r2SCAN+rVV10 gives GaAl2Sb3 in Imm2 a bulk modulus B of 57 GPa.

DFT-r2SCAN predicts that Ca3Ba2Si2N6 in No. 2 has a bulk modulus B of 80 GPa.

DFT-r2SCAN gives Al6GaZn8Ni13CoTi in No. 38 a bulk modulus B of 160 GPa.

DFT-r2SCAN predicts that Mn5Si2 in No. 92 has a bulk modulus B of 93 GPa.

DFT-r2SCAN predicts that Cu2AgSbSe4 in No. 121 has a bulk modulus B of 59 GPa.

DFT-r2SCAN gives Ti2Ta18Hg3Cd in P4mm a bulk modulus B of 159 GPa.

DFT-r2SCAN predicts that Mo2SiSe4S2 in No. 7 has a bulk modulus B of 22 GPa.

DFT-r2SCAN predicts that full-Heusler Co2ScGe has a bulk modulus B of 146 GPa.

DFT-r2SCAN gives Pd9B2 in No. 162 a bulk modulus B of 172 GPa.

DFT-r2SCAN predicts that Ni2ZrAl in Fm-3m has a bulk modulus B of 164 GPa.

DFT-r2SCAN gives Co2Fe3Mn3Zr4 in No. 38 a bulk modulus B of 129 GPa.

DFT-r2SCAN gives Ta9Zr4C11 in No. 164 a bulk modulus B of 281 GPa.